| Formula | Symmetry | Theory | Result |
|---|---|---|---|
| As₃AuTe₄ | I4/mmm, no. 139 | r²SCAN+rVV10 | bare Drude plasma energy 8.80 eV; lowest bare plasma energy over all polarisations 6.82 eV; lowest plasmon excitation energy 18.13 eV; −Re(ε)/Im(ε) at a wavelength of 633 nm 2.2; solar absorptance at zero transmittance 10 %; VLT (10 nm film) 16 % |
| AgBa₂O₆Tl₂ | C2/m, no. 12 | r2SCAN | absolute value of the nuclear quadrupole coupling constant of barium 14.8 MHz; highest-frequency Ba NQR line 7.81 MHz |